Calculated properties

## Al1 Ta1 (#123)
r²SCAN results
Debye temperature from elastic constants: 285.3 K